Computed values

Q: What does HSE06 give for La8Cu2Ag (C2/m) ((010) biaxial strain, ε = -2.4%)?
A: The DOS within ~0.4 eV of EF is 0.782 states/eV per atom.

Task: estimate the OFR2 result for ordered Ta1.5Nb0.5Ru (Pm).
Answer: DOS within ~0.4 eV of EF 0.819 states/eV per atom